PBEsol ΔSCF on r²SCAN+rVV10 geometries gives a C atom (in C4H12NSi; bonded to 3 H and C; one of 2 alike) of the adsorbed product of the step O-H* + SiH2(NEt2)2 → O-SiH2(NEt2)* + HNEt2 on (-111)-oriented monoclinic HfO2 after surface hydroxylation (2.3 × 10¹⁴ terminal and 2.3 × 10¹⁴ bridging OH groups/cm²) (surface coverage 0.76 nm⁻²) (remark: its lab check passed, but had no case like this; the product may have lower forms) an E_B(C 1s) (adsorbate-free surface E_vac = 0, calibrated to one experimental line) of 289.76 eV.